DFT results

Calculations on Ta2VWRe4 [R-3m] with r2SCAN yield a density of 18.09 g/cm³, an energy above competing phases of 46 meV/atom, a cohesive energy of 7.57 eV/atom and a states at Fermi level of 0.49 per eV per atom. Calculations on ordered Ba$_{0.5}$Ca$_{0.5}$Al$_4$ [P4/mmm] with r2SCAN yield a density of 2.93 g/cm³, an energy above competing phases of 9 meV/atom, a cohesive energy of 3.53 eV/atom and a states at Fermi level of 0.26 per eV per atom. With r2SCAN, we obtain for Mn5Ni2Bi4 [F-43m] a density of 9.12 g/cm³, an energy above competing phases of 54 meV/atom, a cohesive energy of 3.22 eV/atom and a states at Fermi level of 0.30 per eV per atom. With r2SCAN, we obtain for Sr$_2$Rh$_3$Ir$_2$B$_4$ [F222] a density of 9.63 g/cm³, an energy above competing phases of -6 meV/atom, a cohesive energy of 6.02 eV/atom and a states at Fermi level of 0.34 per eV per atom. With r2SCAN, we obtain for ganomalite-type Ca$_2$Pb$_3$Si$_3$O$_{11}$ a density of 5.52 g/cm³, an energy above competing phases of -15 meV/atom and a cohesive energy of 5.68 eV/atom. With r2SCAN, we obtain for CuAl3Sb2Te2 [P-4m2] a density of 4.70 g/cm³, an energy above competing phases of 18 meV/atom and a cohesive energy of 3.38 eV/atom. Calculations on Cs2Cd2Te3 [P212121] with r2SCAN+rVV10 yield a density of 5.04 g/cm³ and a cohesive energy of 2.56 eV/atom. With r2SCAN+rVV10, we obtain for GeIr2Te3 [P21] a density of 11.04 g/cm³, an energy above competing phases of 26 meV/atom and a cohesive energy of 4.83 eV/atom.